Computed values

gaseous InMe2(StBu), name: (tert-butanethiolato)dimethylindium by binary-encounter-Bethe (BEB) theory on G0W0 levels//ωB97X-D3(BJ) (remark: not checked against measurements) -> total electron impact ionisation cross-section at 70 eV 27.4 Å², total electron impact ionisation cross-section at 100 eV 26.3 Å², total electron impact ionisation cross-section at 200 eV 20.6 Å², total electron impact ionisation cross-section at 500 eV 12.0 Å², total electron impact ionisation cross-section at 1000 eV 7.29 Å²
amorphous form of Ga2O3, O atom (of those within 4 Å) whose 1s level changes most at an O vacancy holding one H (charge +1) by LAK on r2SCAN geometries (remark: such values missed their lab check; a learned potential made the glass; some sites include a lasting rearrangement of the glass) -> mean abs(C_Q) of ¹⁷O over 24 sites 5.34 MHz, lower end of the range of ¹⁷O C_Q magnitudes across 24 sites 2.31 MHz, ¹⁷O NMR quadrupolar coupling magnitude abs(C_Q), highest of 24 sites 7.01 MHz, site-to-site variation in the absolute ¹⁷O quadrupole coupling constant C_Q (1σ, 24 sites) 1.00 MHz
bixbyite Sc2O3, Ti in an interstitial position (Ti_i) by DD-RSH-CAM -> nearest-neighbour distance d_NN of Ti (neighbour: O), charge -2 2.21 angstrom
the reaction N2H4* → 2 NH2* on Ir(111) precovered with 7.8 CO per nm², 1.03 nm² cell by optB88-vdW//rev-vdW-DF2 (remark: not checked against measurements; the layer rearranges into a higher form than its reference, and a lower one may exist) -> energy change of the surface reaction, each species adsorbed on its own -0.78 eV
ScAl (space group Pm-3m), free-standing (100) nanofilm (thickness 1.86 nm), 11 atomic layers, both faces Al-terminated by RPBE on rescaled r2SCAN geometries (remark: not checked against measurements) -> formation energy per atom relative to the bulk compound at 0 K (chemical potential of excess atoms taken from aluminum metal) 0.137 eV atom⁻¹, 0 K surface excess energy per nominal area with a metallic Al reservoir for off-stoichiometric atoms 1.04 J m-2
α-Al2O3, Zn-for-Al substitution adjacent to H in an interstitial position (Zn_Al–H_i), charge +2, spin 1, about C1 symmetry, nucleus: O with 4 Al at 1.88 to 2.03 Å, 4.46 Å from the atom with the most spin by DD-PBE0 on HSE06 geometries -> ¹⁷O Fermi contact term -13.2 MHz, anisotropic ¹⁷O hyperfine coupling constant b (A∥ = a + 2b) -12.6 MHz, ¹⁷O quadrupolar coupling constant C_Q -1.02 MHz, spin density integrated over the atom's Voronoi cell 0.143 electrons
GaP, S-for-P substitution adjacent to a S-for-P substitution (S_P–S_P), charge +1, spin 1/2, about C2v symmetry, nucleus: P with 4 Ga at 2.36 Å, 5.97 Å from the atom with the most spin, mean of 4 alike by PBEsol on HSE06 geometries (remark: this charge is never the stable one; the isotropic part lacks core polarization; in a test radical the isotropic part was over 25% off the all-electron value) -> isotropic ³¹P hyperfine coupling constant 44.3 MHz, dipolar ³¹P hyperfine coupling T (A∥ = A_iso + 2T) 2.02 MHz
F-covered Rh(111) at a coverage of 24.1 F atoms/nm², starting from the clean surface, removal of one surface atom as RhF3(g), 0.75 nm² cell by r2SCAN+rVV10 (remark: not checked against measurements; a rebuilt layer, which a real surface needn't reach; an upper bound; r2SCAN+rVV10's magnetism here may be an artefact) -> removal energy at the easiest site found, with any ligands taken from the surface 4.42 eV
polar orthorhombic (Pca21) HfO2 with Sc on 12.5% of the cation sites and Mo on 6.25% of the cation sites, stress-free, one quasi-random Hf26Sc4Mo2O64 cell by r2SCAN+rVV10 -> effective coordination number of oxygen 3.3, average bond distance of O to its bonded neighbors 2.105 angstrom
MgO, Ga-for-Mg substitution adjacent to a missing O atom (Ga_Mg–v_O), charge 0, spin 1/2, about C4v symmetry, nucleus: O with 6 Mg at 2.10 to 2.12 Å, 3.5 Å from the atom with the most spin, mean of 4 alike by r2SCAN on HSE06 geometries (remark: in a test radical the isotropic part was over 25% off the all-electron value) -> ¹⁷O Fermi contact term -4.91 MHz, anisotropic ¹⁷O hyperfine coupling constant b (A∥ = a + 2b) -1.04 MHz
reaction Ga(CH3)3(g) + SiH2Cl2(g) → Ga(SiHCl2)(CH3)2(g) + CH4(g) by ωB97M-V//ωB97X-D3(BJ) (remark: not checked against measurements) -> free enthalpy of reaction Δ_rG at 200 °C and 1 bar -21.6 kJ mol⁻¹, free enthalpy of reaction Δ_rG at 300 °C and 1 bar -19.7 kJ mol⁻¹, free enthalpy of reaction Δ_rG at 400 °C and 1 bar -17.6 kJ mol⁻¹
amorphous indium zinc oxide with an atomic In:Zn ratio of 1:2, O atom (bonded to 1 In and 3 Zn at 2.01 to 2.21 Å), defect-free, quenched sample 7 by LAK on r2SCAN geometries (remark: such values missed their lab check; a learned potential made the glass) -> C_Q(¹⁷O) 3.00 MHz
five-coordinate site of FeF3(01-12), reaction FeCl3* → Fe vacancy + FeCl3(g) at a top Fe atom (originally bonded to 5 F), 1.33 nm² cell by RPBE//r2SCAN+rVV10 (remark: not checked against measurements; a state may be metastable) -> energy change on desorption of the etch product 0.63 eV
ordered In0.75Al0.25As (space group P-43m), Nb-for-Al substitution (Nb_Al), an ordered alloy by DD-RSH-CAM -> zero-phonon line energy E_ZPL for capture of an electron by the defect with charge +1 0.67 eV, reorganisation energy λ for electron capture by a centre of charge +1 0.11 eV, average phonon energy for electron capture in charge state +1 25 meV, lower bound on the electron–phonon coupling strength (Huang–Rhys S) for electron capture at defect charge +1 4.6, classical electron capture barrier for charge state +1 0.67 eV, photoluminescence peak energy for radiative recombination of a conduction-band electron with the defect in charge state +1 0.55 eV
W on a Si site at the Σ5 (310)[001] symmetric tilt grain boundary of CaF2-type CoSi2, substituting for Si 1.8 Å from the boundary plane, one solute atom per 0.89 nm² by r2SCAN meta-GGA (remark: not checked against measurements) -> energy change on moving the solute from a substitutional site in bulk CoSi2 to the segregation site -0.52 eV
(101) surface of α-cristobalite SiO2 with 4.9 Q³ silanols/nm², band of the torsion of OH bonded to Si (one mode per cell) at the reacting site after the step O-H* + HfI4 → O-HfI3* + HI, 1.6 nm² cell by HSE06-D3(BJ) (remark: not checked against measurements; the product may have lower forms) -> IR intensity per cell from the dynamic dipole normal to the surface 0.2 km/mol
gaseous Ni(Me-amd)2, name: bis(N,N'-dimethylacetamidinato)nickel by G0W0@ωB97X-D3(BJ)//ωB97X-D3(BJ) (remark: not checked against measurements) -> ionization energy of occupied level 19, counted from the highest, degenerate levels grouped 15.8 eV, ionization energy of occupied level 20, counted from the highest, degenerate levels grouped 16.1 eV, ionization energy of occupied level 21, counted from the highest, degenerate levels grouped 16.1 eV, ionization energy of occupied level 22, counted from the highest, degenerate levels grouped 17.0 eV, ionization energy of occupied level 23, counted from the highest, degenerate levels grouped 20.8 eV, ionization energy of occupied level 24, counted from the highest, degenerate levels grouped 22.7 eV
gaseous SnMe2(OMe), name: methoxodimethyltin by binary-encounter-Bethe (BEB) theory on Hartree-Fock orbitals with an ωB97M-V threshold (remark: this method missed its lab check) -> maximum total EI cross section 14.2 Å²
gaseous SiH3(iPr-amd), name: (N,N'-diisopropylacetamidinato)silane by binary-encounter-Bethe (BEB) theory on G0W0 levels//ωB97X-D3(BJ) (remark: not checked against measurements) -> Maxwellian EII rate coefficient at kT_e = 2 eV 8e-16 m³/s, Maxwellian EII rate coefficient at kT_e = 3 eV 6.3e-15 m³/s, Maxwellian EII rate coefficient at kT_e = 5 eV 4.1e-14 m³/s, Maxwellian EII rate coefficient at kT_e = 10 eV 2.2e-13 m³/s
Al (space group Fm-3m), F in an interstitial position adjacent to an Al vacancy (F_i–v_Al) by r2SCAN meta-GGA (remark: not checked against measurements) -> relative formation energy of F (most stable site = 0) 0.00 eV
gallium-doped ZnTe (F-43m) with a dopant concentration of 5.6×10²⁰ atoms/cm³ (3.12% of the zinc replaced), periodic array of neutral dopants, at the undoped r2SCAN+rVV10 lattice, no spin-orbit coupling by TASK on r2SCAN geometries (remark: not checked against measurements) -> calculated mean position of the majority-spin Ga s level in the band gap with respect to the valence band top 1.83 eV, calculated bottom of the majority-spin Ga s level in the gap above the valence band edge 1.57 eV, calculated top of the spin-majority Ga s states within the gap relative to the valence band maximum 1.90 eV, occupancy of the majority-spin Ga s-like gap state 100 %, share on Ga of the majority-spin Ga s level in the gap 31 %
atomic Co incorporated interstitially in a-C:H ([H] = 36 at.%), charge -1, Fermi level at mid-gap, mean over cells' lowest sites by HSE06 on r2SCAN geometries (remark: not checked against measurements; the glass is a bond-switching model; the glass settled further in some cells; an electronic state is unsure) -> solution energy relative to a free Co atom -1.00 eV
ScCp3 adsorbed on Al/Sc-terminated Al3Sc(111) precovered with 2.5 (Cp) per nm², 2.03 nm² cell by optB88-vdW//rev-vdW-DF2 (remark: the same calculation in rev-vdW-DF2 missed its lab check on clean surfaces; the surface itself rearranges; an adsorbed state may be short-lived) -> ΔE_ads (negative for stable adsorption) -1.19 eV, ΔE_ads relative to the clean surface (positive = weaker adsorption) 0.32 eV
amorphous 1:1:4 indium-gallium-zinc oxide, In atom (neighbours O at 2.10, 2.14, 2.15, 2.16 and 2.36 Å; nearest metal In at 3.23 Å; 3.93 Å from the defect) at an O vacancy with one H 3.6 Å away (charge 0; as H on metal; the missing O was bonded to 2 In and 2 Zn; the metals nearest to the vacant site are In at 1.9 Å, In at 2.2 Å, Zn at 2.3 Å, Zn at 2.5 Å and In at 3.5 Å) by LAK on r2SCAN geometries (remark: a learned potential made the glass; it may ionize in a larger cell; this form is never the stable one in HSE06) -> site-projected s spin magnetisation (PAW sphere) 0.001 electrons, p-projected spin density integrated over the atomic PAW sphere 0.000 electrons, on-site d spin population (PAW sphere) 0.000 electrons
amorphous indium zinc oxide with an atomic In:Zn ratio of 1:1, O atom (of a hydroxyl; neighbours Zn at 2.04 Å (which has 4 O), Zn at 2.11 Å (5 O), Zn at 2.14 Å (4 O); H at 0.974 Å; 0.97 Å from the defect) at interstitial H (charge -1; as a hydroxyl; nearest metals Zn at 2.4 Å, Zn at 2.5 Å, Zn at 2.6 Å, Zn at 2.8 Å and In at 3.3 Å) by HSE06 on r2SCAN geometries (remark: such values missed their lab check; a learned potential made the glass; it may ionize in a larger cell; metals trap two of the electrons, and in HSE06 such forms are almost never as stable as charge +1) -> C_Q(¹⁷O) -6.17 MHz, η_Q 0.44
ordered AlSb0.5As0.5 (space group P-4m2), K-for-Al substitution (K_Al), an ordered alloy, with the pure elements as reservoirs by HSE06 hybrid DFT (remark: not checked against measurements) -> E_form (E_F at midgap) 3.06 eV, ground-state defect charge for E_F − E_V = E_g/2 -1 e, defect formation energy of the +1 charge state for E_F at the valence band edge 2.79 eV, defect formation energy of the 0 charge state for E_F at the valence band edge 3.17 eV, defect formation energy of the -1 charge state for E_F at the valence band edge 3.73 eV, defect formation energy of the -2 charge state for E_F at the valence band edge 4.61 eV
(Ga, Y) co-doped layered hexagonal AlN with 16.7% Ga and 16.7% Y on the cation sites, layers held flat, stress-free, one quasi-random Al32Ga8Y8N48 cell by r2SCAN+rVV10 -> volume per cation 22.27 Å3, ratio of the c to the a lattice parameter 1.299
β-Si3N4 (space group P63/m), Os on Si's site, charge -1, spin 1/2, about Cs symmetry, nucleus: N with 3 Si at 1.72 to 1.75 Å, 4.55 Å from the atom with the most spin, mean of 2 alike by PBEsol on HSE06 geometries -> a_iso(¹⁴N) 4.88 MHz, nitrogen-14 anisotropic hyperfine parameter (A∥ − a)/2 0.52 MHz, quadrupolar coupling constant C_Q for nitrogen-14 -2.14 MHz, spin density integrated over the atom's Voronoi cell 0.011 electrons
3C-SiC (space group F-43m), Mg on Si's site, net spin 1 μB at charge -1 and 0 μB at charge -2 by DD-r2SCAN + one-dimensional multiphonon theory with HSE06 coupling (remark: from an extrapolated curve; other routes probably dominate; such values missed their lab check badly, and real capture can be far faster) -> direct NMP hole capture cross section, 300 K, charge state -2 2.2e-17 cm²
•N≡Ga3 dangling bond with an added F, near the interface of Si3N4 on polar-face Al0.25Ga0.75N, 1.0 Å into the Al0.25Ga0.75N from interface 2, the N face, (000-1), of Al0.25Ga0.75N against Si3N4 by HISS (remark: one site in one model; the site was built around H, so may be tight; a lower structure may be missing; the passivant doesn't stay bonded at the defect; the defect moves or rebonds away from this site; its depth differs with its charge; not checked against measurements) -> passivation reaction energy relative to F2 molecules, with the Fermi level at Al0.25Ga0.75N midgap (negative if exothermic) -1.78 eV, defect passivation reaction energy from HF evolving 1/2 H2, exothermic negative, E_F at midgap of Al0.25Ga0.75N 1.26 eV
amorphous 5:1:6 indium-gallium-zinc oxide, O atom (bonded to 1 In, 1 Ga and 1 Zn; 2.89 Å from the defect) (the lower in coupling of 2 such) at an O vacancy (charge 0; the missing O was bonded to 4 Zn; nearest metals Zn at 1.6 Å, Zn at 1.6 Å, Zn at 1.7 Å, Zn at 2.1 Å and Ga at 3.5 Å) by HSE06 on r2SCAN geometries (remark: such values missed their lab check; a learned potential made the glass) -> C_Q(¹⁷O) 4.04 MHz
amorphous gallium zinc oxide with an atomic Ga:Zn ratio of 2:1, O atom (neighbours Ga at 1.81 Å (which has 4 O), Ga at 1.83 Å (4 O), Zn at 2.05 Å (5 O)), defect-free, quenched sample 2, 1 eV broadening, energy scale calibrated to ZnO's measured peak by LAK with a full core hole on r2SCAN geometries (remark: such values missed their lab check; a learned potential made the glass) -> oxygen K-edge XAS onset (0.25 Mb cross-section threshold) 532.48 eV, centre of gravity of the oxygen K-edge X-ray absorption spectrum over 528–548 eV 538.69 eV, position of the 1st of 3 absorption peaks at the O K edge 534.6 eV, O K-edge absorption peak energy (2nd of 3 peaks) 536.3 eV, energy position of peak 3 of 3 in the O K-edge absorption spectrum 540.4 eV